At the ωB97M-V/SMD//B3LYP-D4 level, the oxidation of the Si-H bond of SiF3-H by H2O2 in aqueous NH3 (3 further explicit waters, etchant at 1 mol/L, its parts already together, multistep oxidation) (remark: this method missed its lab check; probably too high, as this functional overestimates saddles with a long O-O bond) shows a Gibbs energy of the third transition state relative to the separated reactants (H-O forms, Si-H breaks, O-O breaks and H transfer, 25 °C) of 52.6 kJ/mol. At the PBE0-D3(BJ)/SMD//B3LYP-D4 level, the aqueous cleavage of the Ge-Ge bond of Ge(GeH3)(OH)2-GeH3 (a cluster model of germanium) by HF2⁻ (6 further explicit waters, etchant at 1 mol/L, associative path) (remark: this method missed its lab check; in ωB97M-V/SMD it lies below a neighboring minimum, so is no barrier from that side) shows a Gibbs free energy of TS3 (H transfer) relative to the separated reactants at 25 °C of 106.2 kJ mol⁻¹. At the PBE0-D3(BJ)/SMD//B3LYP-D4 level, the cleavage of the Zr–O bond by H2O2 (O–O bond retained) in water for the ZrF3-OZr(OH)3 cluster model of ZrO2 (3 further explicit waters, etchant at 1 mol/L, a path on which the metal first binds the new group) (remark: this method missed its lab check; in ωB97M-V/SMD it lies below a neighboring minimum, so is no barrier from that side; includes the metal's uptake of water; the metal may hold too few waters; forms with a further bridge, which can be much lower, were left out) shows a Gibbs free energy of TS3 (H transfer) relative to the separated reactants at 25 °C of -85.1 kJ mol⁻¹. At the PBE0-D3(BJ)/SMD//B3LYP-D4 level, the aqueous VO(OH)2-OVO(OH)2 + HF2⁻ reaction (V–O cleavage, V2O5 cluster model) (3 further explicit waters, etchant at 1 mol/L, a path on which the metal first binds the new group) (remark: this method missed its lab check; in ωB97M-V/SMD it lies below a neighboring minimum, so is no barrier from that side; includes the metal's uptake of water; the metal may hold too few waters; forms with a further bridge, which can be much lower, were left out) shows a Gibbs free energy of TS3 (H transfer) relative to the separated reactants at 25 °C of 3.1 kJ mol⁻¹. According to LC-ωPBE-D3(BJ)/SMD//B3LYP-D4, the cleavage of the Si–N bond in the silicon nitride model cluster Si(OH)2F-NHSiH3 by aqueous OH⁻ in the presence of N(CH3)4⁺ (3 further explicit waters, etchant at 1 mol/L, its parts already together, associative path) (remark: this method missed its lab check; in ωB97M-V/SMD it lies below a neighboring minimum, so is no barrier from that side) has a Gibbs free energy of TS3 (H transfer) relative to the separated reactants at 25 °C of 0.7 kJ mol⁻¹. According to ωB97M-V/C-PCM//B3LYP-D4, neutral Si–N hydrolysis of Si(NHSiH3)(NH2)2-NHSiH3 (Si3N4 cluster model) in water (3 further explicit waters, in pure water, associative path) (remark: this method missed its lab check; in ωB97M-V/SMD it lies below a neighboring minimum, so is no barrier from that side) has a Gibbs free energy of TS3 (H transfer) relative to the separated reactants at 25 °C of 51.0 kJ mol⁻¹.